Computed values

Rh(cyclo-CCHCHCHCH)(C2H4)2* → Rh(C2H4)2* + cyclo-CCHCHCHCH* on Rh(100) / harmonic transition-state theory on optB88-vdW//rev-vdW-DF2 (remark: the same calculation in rev-vdW-DF2 missed its lab check on barriers; an adsorbate's ring lies on the surface, and has nearly left its metal; the saddle has no imaginary mode on a rigid slab) / log10(kf/s⁻¹) at 200 °C 7.3 / log10(kf/s⁻¹) at 300 °C 8.3 / log10(kf/s⁻¹) at 400 °C 9.0
the reaction CNH2* → CNH* + H* on Al-terminated NiAl(100) / harmonic transition-state theory on optB88-vdW//rev-vdW-DF2 (remark: the same calculation in rev-vdW-DF2 missed its lab check on barriers) / log10(kf/s⁻¹) at 200 °C 5.3 / log10(kf/s⁻¹) at 300 °C 6.7 / log10(kf/s⁻¹) at 400 °C 7.6 / log10 kb (s⁻¹ per site, unit coverages) at 300 °C -4.0
reaction Mo((CH3)3CN)2Cl2* → Mo(CH3C(CH2)(CH3)N)((CH3)3CN)Cl2* + H* on Mo(110) precovered with 2.3 (CH3)3CN per nm², surface cell area 1.75 nm² / harmonic transition-state theory on RPBE//rev-vdW-DF2 (remark: it may split as it lands; may be too fast, as any rise to the separated fragments isn't counted; the reactant is unbound in this method, so this means little) / log10(kf/s⁻¹) at 200 °C 5.5 / log10(kf/s⁻¹) at 300 °C 6.8 / log10(kf/s⁻¹) at 400 °C 7.8
*Zr(CH3)I3 + *H → *ZrI3 + *CH4 on ZrAl3(110) (D0₂₃, Al-terminated) / harmonic transition-state theory on optB88-vdW//rev-vdW-DF2 (remark: the same calculation in rev-vdW-DF2 missed its lab check on barriers) / common logarithm of the rate constant of the forward reaction in s⁻¹ per site, at 200 °C and unit coverages 3.4 / common logarithm of the rate constant of the forward reaction in s⁻¹ per site, at 300 °C and unit coverages 5.2 / common logarithm of the rate constant of the forward reaction in s⁻¹ per site, at 400 °C and unit coverages 6.4 / log10 kb (s⁻¹ per site, unit coverages) at 300 °C 3.9
CN(a) → C(a) + N(a) over the Ni/Si-terminated NiSi(111) facet / harmonic transition-state theory on rev-vdW-DF2 (remark: this method missed its lab check on barriers) / log10(kf/s⁻¹) at 200 °C -2.5 / log10(kf/s⁻¹) at 300 °C 0.3 / log10(kf/s⁻¹) at 400 °C 2.2
dissociative step O2* → 2 O* on the Ru(10-15) slab precovered to 2.4 Me-amd nm⁻², 1.69 nm² cell, Me-amd: N,N'-dimethylacetamidinate / harmonic transition-state theory on RPBE//rev-vdW-DF2 (remark: an adsorbed state may be short-lived; it may split as it lands) / log10(kf/s⁻¹) at 200 °C 13.0 / log10(kf/s⁻¹) at 300 °C 13.0 / log10(kf/s⁻¹) at 400 °C 13.0
the reaction Si2H6* → SiH3SiH2* + H* on Si-terminated TaSi2(10-12) precovered with 7.9 Br per nm², 1.53 nm² cell / harmonic transition-state theory on optB88-vdW//rev-vdW-DF2 (remark: the same calculation in rev-vdW-DF2 missed its lab check on clean surfaces' barriers; the surface itself rearranges; it may split as it lands; the layer has a lower arrangement that the search missed; the saddle has no imaginary mode on a rigid slab; the layer rearranges into a higher form than its reference, and a lower one may exist; may include a further rebuilding of the surface; DFT didn't follow the whole path) / log10(kf/s⁻¹) at 200 °C -1.8 / log10(kf/s⁻¹) at 300 °C 0.3 / log10(kf/s⁻¹) at 400 °C 1.8
Ir(100): C2H6* → 2 CH3* / harmonic transition-state theory on rev-vdW-DF2 (remark: this method missed its lab check on barriers; only an estimate, as no saddle converged) / log10(kf/s⁻¹) at 200 °C -2.8 / log10(kf/s⁻¹) at 300 °C -0.3 / log10(kf/s⁻¹) at 400 °C 1.5 / log10 kb (s⁻¹ per site, unit coverages) at 300 °C -1.4 / log10 of the probability of reaction per surface impingement from the gas at 300 °C -11.8